Simulation summary

Q: What does DFT-r2SCAN give for Cu4ZrS4 (I-42m) (remark: doubtful)?
A: The direction-averaged hole mass mh (harmonic mean) is 1.560 m₀.

Q: What does rev-vdW-DF2 give for monoclinic Hf2ZrS3Se3 (Cm)?
A: The direction-averaged hole mass mh (harmonic mean) is 0.263 m₀ and the enthalpy of mixing ΔH_mix from the Cm end members HfSSe and ZrSSe is -0.561 meV per atom.

Task: estimate the rev-vdW-DF2 result for monoclinic AlS (C2/m).
Answer: direction-averaged hole mass mh (harmonic mean) 1.073 m₀

Task: estimate the PBEsol+U result for orthorhombic CdZn2STe2 (Imm2).
Answer: direction-averaged hole mass mh (harmonic mean) 0.212 m₀

Task: estimate the PBEsol+D3 result for tetragonal Ga2GeS (I-42d) (remark: doubtful).
Answer: direction-averaged hole mass mh (harmonic mean) 0.184 m₀

Q: What does mBJ give for orthorhombic LaAlO3 (Imma) (remark: doubtful)?
A: The direction-averaged hole mass mh (harmonic mean) is 1.732 m₀.

Q: What does DFT-r2SCAN give for Ba4Mg4SiGe3 (Pm) (remark: doubtful: the gap is so narrow that the bands may be inverted)?
A: The direction-averaged hole mass mh (harmonic mean) is 0.217 m₀.

Task: estimate the r²SCAN+D3(BJ) result for a two-dimensional structure of rhombohedral InTe (R-3m) (2-layer).
Answer: direction-averaged hole mass mh (harmonic mean) 2.022 m₀

Q: What does DFT-r2SCAN give for trigonal TlCoBiCl6 (P312) (remark: doubtful)?
A: The direction-averaged hole mass mh (harmonic mean) is 3.120 m₀.

Task: estimate the DFT-PBEsol result for monoclinic InAl3GaSb5 (Cm).
Answer: direction-averaged hole mass mh (harmonic mean) 0.119 m₀, highest Γ-point phonon frequency of the simulation cell 313.3 1/cm, median optical excitation energy 3.225 eV and enthalpy of mixing ΔH_mix from the Imm2 end members InAl4Sb5 and InGa4Sb5 1.560 meV per atom

Q: What does DFT-HSE06 give for tetragonal CsBr2F (P4/mmm) (remark: doubtful)?
A: The direction-averaged hole mass mh (harmonic mean) is 2.067 m₀.

Task: estimate the DFT-PBEsol result for tetragonal Rb2TeAt6 (I4/m) (remark: doubtful).
Answer: direction-averaged hole mass mh (harmonic mean) 0.454 m₀